First-principles data

We ran transition-state theory on ωB97M-V//r²SCAN+rVV10 on the reaction O-Co(C5H5)* + H2S → O-Co(SH)* + CpH (co-reactant's ligand exchange; following O-H* + CoCp2 → O-Co(C5H5)* + CpH; the grafted Co is bonded to one O and one OH of the surface) on hydroxylated α-cristobalite SiO2(101) with 4.9 single silanols per nm² (periodic surface cell, 1.63 nm²) (remark: r2SCAN+rVV10 missed its lab check on barriers; a higher saddle may lie on the way; a spin crossing wasn't calculated; the reference surface isn't in its lowest form) and found that its common logarithm of the rate constant in s⁻¹ for the adsorbed reactant to cross the barrier at 100 °C is -2.6, its common logarithm of the rate constant in s⁻¹ for the adsorbed reactant to cross the barrier at 200 °C is 0.6, its common logarithm of the rate constant in s⁻¹ for the adsorbed reactant to cross the barrier at 300 °C is 2.7 and its common logarithm of the rate constant in s⁻¹ for the adsorbed reactant to cross the barrier at 400 °C is 4.1.
When the reaction N-SiH2Me* + NH3 → N-SiHMe(NH2)* + H2 (co-reactant's ligand exchange; following N-H* + SiH3Me → N-SiH2Me* + H2; the grafted Si is bonded to one NH of the surface) on β-Si3N4(0001) with 6.0 NH2 and 6.0 NH per nm² (1.50 nm² cell) is calculated with transition-state theory on r²SCAN+rVV10 (remark: this method missed its lab check on barriers), the lg(k/s⁻¹) for passage over the barrier from the adsorbed state at 300 °C is -1.9 and the lg(k/s⁻¹) for passage over the barrier from the adsorbed state at 400 °C is 0.1.